Task: estimate the HSE06+D3(BJ) result for an O vacancy with added 2 H near the interface of amorphous Al2O3 on SnO(001) (2.7 Å into the SnO from interface 1) (remark: one site in one model; the passivant doesn't stay bonded at the defect).
Answer: net spin moment (charge state +1) 1 μB and largest Hirshfeld spin of one atom, on Sn (charge state +1) 0.40 μB

Q: What does PBE0-D3(BJ)//ωB97X-D3(BJ) give for an intermediate of the gas-phase ligand exchange Hf(N(CH3)2)4 + Al(CH3)2Cl → Hf(N(CH3)2)3Cl + Al(N(CH3)2)(CH3)2 (2S+1 = 1, both reactant-side and product-side bonds present) (remark: not checked against measurements)?
A: The enthalpy at 298 K relative to the separated reactants is -163.5 kJ/mol.

Task: estimate the HSE06 on r2SCAN geometries result for an O atom (bonded to 2 In and 2 Zn; 3.38 Å from the defect) at interstitial H (charge -1; as a hydroxyl; nearest metals Zn at 2.5 Å, Zn at 2.7 Å, In at 2.8 Å, In at 2.8 Å and In at 2.9 Å) in amorphous InZnO_x (In/Zn = 5/1) (remark: such values missed their lab check; a learned potential made the glass; it may ionize in a larger cell; metals trap two of the electrons, and in HSE06 such forms are almost never as stable as charge +1).
Answer: quadrupole coupling C_Q of ¹⁷O -2.92 MHz

Q: What does r2SCAN+rVV10 give for a C atom (bonded to 3 H and N) of intact adsorbed MeNH2 on pristine α-Al2O3(0001) (adsorption density 0.73 nm⁻²)?
A: The bond length C-H is 1.09 Å, the bond length C-N is 1.49 Å and the height above the adsorbate-free surface's top heavy atom is 2.8 Å.

Q: What does r2SCAN with HSE06 band edges give for a Ru atom occupying a Ga lattice site in gallium aluminum phosphide GaAl3P4 in P-43m, #215 (ordered phase of the alloy)?
A: The zero phonon line (electron capture at charge +1) is 1.18 eV, the relaxation energy (electron capture at charge +1) is 0.21 eV, the mean phonon energy (electron capture at charge +1) is 38 meV, the lower bound on the Huang Rhys factor (electron capture at charge +1) is 5.4, the classical barrier to nonradiative capture (electron capture at charge +1) is 1.13 eV and the emission width at 300 K (electron capture at charge +1) is 0.26 eV.

Q: What does DD-r2SCAN give for a vacancy of O next to a vacancy of O in monoclinic HfO2 in P21/c (on the O site with 4 Hf neighbours at a mean 2.20 Å and the O site with 4 Hf neighbours at a mean 2.20 Å, net spin 1 μB at charge -1 and 0 μB at charge -2) (remark: the spin is unsure; a lower electronic state was found; such values missed their lab check)?
A: The relaxation energy (charge -1, from the geometry of charge -2) is 0.65 eV, the Huang Rhys factor (charge -1, from the geometry of charge -2) is 17, the effective phonon energy (charge -1, along the -1/-2 configuration coordinate) is 28 meV, the relaxation energy (charge -2, from the geometry of charge -1) is 0.62 eV, the Huang Rhys factor (charge -2, from the geometry of charge -1) is 16 and the effective phonon energy (charge -2, along the -1/-2 configuration coordinate) is 27 meV.

Q: What does RPBE//rev-vdW-DF2 give for the elementary step *H2 → 2 *H on Mo(110) in the presence of 2.3 adsorbed EtCp per nm² (surface cell area 1.75 nm²) (remark: an adsorbed state may be short-lived; it may split as it lands; the saddle has no imaginary mode on a rigid slab; the saddle is mainly another motion than the bond's breaking; the reactant is unbound in this method, so this means little)?
A: The activation barrier from the adsorbed reactant is 0.01 eV.

Q: What does DD-RSH-CAM give for a K interstitial defect in magnesium cadmium telluride Mg3CdTe4 in P-43m, #215 (ordered phase of the alloy) (remark: the carriers may be the host's own; a lower state may be missing; a further charge may be stable; this method missed its lab check)?
A: The only stable charge is 1 e.

Q: What does HSE06 give for an N vacancy near the interface of SiO2 on Si3N4 (model 2) (distance to interface 2 = 6.3 Å, in a-Si3N4, Si coordination number 3) (remark: one site in one model; the glass itself may hold the carrier; the defect moves or rebonds away from this site; not converged with the cell's size; this method missed its lab check)?
A: The transition level above valence band of amorphous Si3N4 (-1/-3) is 4.09 eV, the transition level below conduction band of amorphous Si3N4 (-1/-3) is 0.35 eV, the transition level above valence band of amorphous SiO2 (-1/-3) is 6.70 eV and the transition level below conduction band of amorphous SiO2 (-1/-3) is 0.77 eV.

Q: What does r²SCAN give for the Y-Y pair (Y_Ge–Y_Ge) in quartz-type GeO2 (charge 0, atom: O with 1 O at 1.47 Å, 1 Ge at 1.81 Å and 1 Y at 2.52 Å, part of the defect)?
A: The Bader charge of O (ground state) is -0.74 e and the change in the Bader charge of O (from the perfect crystal) is 0.52 e.

Task: estimate the LAK on r2SCAN geometries result for an O atom (bonded to 3 Ga; 2.71 Å from the defect) at interstitial H (charge +1; as a hydroxyl; nearest metals Ga at 2.4 Å, Ga at 2.4 Å, Ga at 2.8 Å, Ga at 3.0 Å and Ga at 3.3 Å) in amorphous Ga2O3 (remark: such values missed their lab check; a learned potential made the glass).
Answer: quadrupole coupling C_Q of ¹⁷O 4.77 MHz

Q: What does r2SCAN with semicore states give for an O atom (bonded to 3 Ga and 1 Zn at 1.84 to 2.37 Å) in amorphous Ga-Zn oxide (Ga:Zn = 2:1) (defect-free, quenched sample 3) (remark: such values missed their lab check; a learned potential made the glass)?
A: The quadrupole coupling C_Q of ¹⁷O is 5.04 MHz.